- AgPSe2 (#19): r²SCAN+rVV10 and r²SCAN largest longitudinal e 0.04 C/m², largest longitudinal d 2.4 pC/N, largest shear d 6.1 pC/N, size of hydrostatic d 0.0 pC/N, largest longitudinal g 27.8 mV m/N, largest thickness coupling k2 0.1 %
- barium molybdenum oxide (Ba2MoO5) (#1): DFT (r2SCAN) largest longitudinal e 0.27 C/m², largest longitudinal d 6.8 pC/N, largest shear d 8.0 pC/N, size of hydrostatic d 2.3 pC/N, largest longitudinal g 80.6 mV m/N, largest thickness coupling k2 1.4 %
- Au3VSe4 (P-43m): r²SCAN+rVV10 and r²SCAN largest longitudinal e 0.23 C/m², largest longitudinal d 10.2 pC/N, largest shear d 17.6 pC/N, size of hydrostatic d 0.0 pC/N, largest longitudinal g 107 mV m/N, largest thickness coupling k2 1.1 %
- Cs3SbS3 (#198): r²SCAN+rVV10 and r²SCAN largest longitudinal e 0.05 C/m², largest longitudinal d 4.0 pC/N, largest shear d 6.9 pC/N, size of hydrostatic d 0.0 pC/N, largest longitudinal g 52.8 mV m/N, largest thickness coupling k2 0.1 %
- 4H-PbI2 (P63mc): r²SCAN+rVV10 and r²SCAN largest longitudinal e 0.06 C/m², largest longitudinal d 4.3 pC/N, largest shear d 11.1 pC/N, size of hydrostatic d 0.3 pC/N, largest longitudinal g 32.5 mV m/N, largest thickness coupling k2 0.1 %
- NH4MnAs3S6 (#146): r²SCAN and PBEsol+U largest longitudinal e 0.38 C/m², largest longitudinal d 19.3 pC/N, size of hydrostatic d 13.1 pC/N, largest longitudinal g 194 mV m/N, largest thickness coupling k2 6.3 %, largest clamped film e31f 0.25 C/m²
- KYP4O12 (P21): DFT (r2SCAN) largest longitudinal e 0.35 C/m², largest longitudinal d 5.1 pC/N, largest shear d 7.5 pC/N, size of hydrostatic d 3.5 pC/N, largest longitudinal g 73.1 mV m/N, largest thickness coupling k2 1.9 %
- BiNiO3 (R3): r²SCAN+U and HSE06 largest longitudinal e 0.91 C/m², largest longitudinal d 4.9 pC/N, largest shear d 5.8 pC/N, size of hydrostatic d 6.0 pC/N, largest longitudinal g 29.2 mV m/N, largest thickness coupling k2 3.0 %
- rhombohedral GeTe: r²SCAN+rVV10 and r²SCAN largest longitudinal e 2.75 C/m², largest longitudinal d 78.8 pC/N, largest shear d 155 pC/N, size of hydrostatic d 30.6 pC/N, largest longitudinal g 120 mV m/N, largest thickness coupling k2 17.3 %
- magnesium cadmium sulfide (MgCd3S4) (#215): r²SCAN+rVV10 and r²SCAN largest longitudinal e 0.39 C/m², largest longitudinal d 7.6 pC/N, largest shear d 13.1 pC/N, size of hydrostatic d 0.0 pC/N, largest longitudinal g 99.6 mV m/N, largest thickness coupling k2 2.2 %
- Sn2B2O5 (#1): DFT (r2SCAN) largest longitudinal e 0.35 C/m², largest longitudinal d 7.9 pC/N, largest shear d 18.6 pC/N, size of hydrostatic d 4.3 pC/N, largest longitudinal g 73.2 mV m/N, largest thickness coupling k2 0.9 %
- Ti(SO4)2 (#146): DFT (r2SCAN) largest longitudinal e 0.23 C/m², largest longitudinal d 5.1 pC/N, largest shear d 9.9 pC/N, size of hydrostatic d 0.5 pC/N, largest longitudinal g 37.1 mV m/N, largest thickness coupling k2 0.5 %
- melilite-type Eu2MgSi2O7: PBEsol+U largest longitudinal e 0.02 C/m², largest longitudinal d 0.0 pC/N, largest shear d 2.9 pC/N, size of hydrostatic d 0.0 pC/N, largest longitudinal g 0.0 mV m/N, largest thickness coupling k2 0.0 %
- CdIn2Se4 (I-42m): r²SCAN+rVV10 and r²SCAN largest longitudinal e 0.29 C/m², largest longitudinal d 5.9 pC/N, largest shear d 11.0 pC/N, size of hydrostatic d 0.0 pC/N, largest longitudinal g 62.5 mV m/N, largest thickness coupling k2 1.3 %
- indium selenide (In2Se3) (#44): r²SCAN+rVV10 and r²SCAN largest longitudinal e 0.32 C/m², largest longitudinal d 7.3 pC/N, largest shear d 15.2 pC/N, size of hydrostatic d 1.9 pC/N, largest longitudinal g 83.1 mV m/N, largest thickness coupling k2 2.1 %
- zirconium iron platinum antimonide (Zr2FePtSb2) (#122): DFT (r2SCAN) largest longitudinal e 0.57 C/m², largest longitudinal d 4.2 pC/N, largest shear d 11.0 pC/N, size of hydrostatic d 0.0 pC/N, largest longitudinal g 16.7 mV m/N, largest thickness coupling k2 0.5 %
- BaCrF5 (P212121): r²SCAN+U and HSE06 largest longitudinal e 0.07 C/m², largest longitudinal d 1.2 pC/N, largest shear d 4.0 pC/N, size of hydrostatic d 0.0 pC/N, largest longitudinal g 16.6 mV m/N, largest thickness coupling k2 0.1 %
- intermetallic Hf2Pd2GaBi (#122): DFT (r2SCAN) largest longitudinal e 0.24 C/m², largest longitudinal d 1.8 pC/N, largest shear d 3.7 pC/N, size of hydrostatic d 0.0 pC/N, largest longitudinal g 8.6 mV m/N, largest thickness coupling k2 0.1 %
- Nd4FeOS6 (#186): r²SCAN and HSE06 largest longitudinal e 0.53 C/m², largest longitudinal d 9.0 pC/N, largest shear d 21.8 pC/N, size of hydrostatic d 2.9 pC/N, largest longitudinal g 49.6 mV m/N, largest thickness coupling k2 1.4 %
- magnesium scandium niobium oxide (Mg2ScNbO6) (#146): DFT (r2SCAN) largest longitudinal e 1.13 C/m², largest longitudinal d 7.0 pC/N, largest shear d 14.3 pC/N, size of hydrostatic d 0.8 pC/N, largest longitudinal g 37.5 mV m/N, largest thickness coupling k2 2.5 %
- wurtz-stannite Ag2CdSnS4: r²SCAN+rVV10 and r²SCAN largest longitudinal e 0.48 C/m², largest longitudinal d 11.6 pC/N, largest shear d 21.4 pC/N, size of hydrostatic d 1.1 pC/N, largest longitudinal g 124 mV m/N, largest thickness coupling k2 2.8 %
- barium chromium oxide (Ba3CrO6) (#36): DFT (r2SCAN) largest longitudinal e 0.14 C/m², largest longitudinal d 0.7 pC/N, size of hydrostatic d 4.0 pC/N, largest longitudinal g 5.9 mV m/N, largest thickness coupling k2 0.2 %, largest shear thickness coupling k2 0.1 %
- titanium platinum indium antimonide (Ti2Pt2InSb) (#122): DFT (r2SCAN) largest longitudinal e 0.60 C/m², largest longitudinal d 4.5 pC/N, largest shear d 7.8 pC/N, size of hydrostatic d 0.0 pC/N, largest longitudinal g 19.9 mV m/N, largest thickness coupling k2 0.7 %
- FePdTeO6 (#102): PBEsol+U largest longitudinal e 0.48 C/m², largest longitudinal d 4.5 pC/N, largest shear d 6.7 pC/N, size of hydrostatic d 2.1 pC/N, largest longitudinal g 25.2 mV m/N, largest thickness coupling k2 0.4 %